Computed values

ScInO3 (R32), R32 order with 12% unlike pairs by MACE-MPA-0 (machine-learned potential) -> energy relative to the R3c order -4.793 meV/atom
lithium metaniobate (LiNbO3) (R3, #146), R3 configuration, 43% heteroatomic pairs by SevenNet-0 (machine-learned potential) -> energy relative to the R3c order 118.4 meV/atom